| crystal | method | remark | electron barrier [eV] | hole barrier [eV] |
|---|---|---|---|---|
| Fm-3m Ni(111) on R-3 Y6WO12(10-11) | r²SCAN+rVV10 with HSE06 band edges | this method failed a lab check: a barrier's change between two metals on one substrate | 0.69 | 3.73 |